Computed values

wurtzite GaSb in P6_3mc by RPBE (remark: doubtful) -> shear modulus (VRH average) 26.43 GPa, Hill Young's modulus E_H 65.60 GPa, elastic constant C11 78.78 GPa, elastic constant C12 29.64 GPa, elastic constant C13 16.80 GPa, elastic constant C33 96.09 GPa; vs lab value: GaSb (F-43m): Young's modulus 85 GPa (polycrystal, 298 K); GaSb (zincblende, F-43m): shear modulus 35.4 GPa (isotropic polycrystal average)
Cd2MgF6 in P-3m1 by DFT-PBEsol -> shear modulus (VRH average) 27.85 GPa, Hill Young's modulus E_H 76.90 GPa, elastic constant C11 136.1 GPa, elastic constant C12 88.31 GPa, elastic constant C13 93.97 GPa
BaF2 in P-62m by DFT-PBEsol -> shear modulus (VRH average) 26.49 GPa, Hill Young's modulus E_H 70.44 GPa, elastic constant C11 107.1 GPa, elastic constant C12 57.50 GPa, elastic constant C13 46.34 GPa; vs lab value: BaF2 (Fm-3m): Young's modulus 66.8 GPa (298 K, Hill average of single-crystal elastic constants); BaF2 (fluorite, Fm-3m): shear modulus 25.49 GPa (single crystal, 298 K, Hill average of single-crystal constants, ultrasonic pulse)
Mn6In2CN in P4/mmm by PET-OMat-S (machine-learned potential) -> shear modulus (VRH average) 41.48 GPa, Hill Young's modulus E_H 104.9 GPa, elastic constant C11 127.1 GPa, elastic constant C12 49.47 GPa, elastic constant C13 48.20 GPa, elastic constant C33 120.4 GPa